Simulation summary

Q: What does PBEsol give for the band of the Si-O stretch of OH bonded to Si (mixed with the bend of OH bonded to Si; motion of the slab's own bonds; 6 modes per cell) at the reacting site before the step O-H* + Mo(NMe2)4 → O-Mo(NMe2)3* + HNMe2 on hydroxylated α-cristobalite SiO2(101) (single silanols, 4.9 OH/nm²) (1.6 nm² per periodic cell) (remark: not checked against measurements; rough, from few k-points)?
A: The in-plane infrared intensity Ix + Iy per cell is 790 km/mol.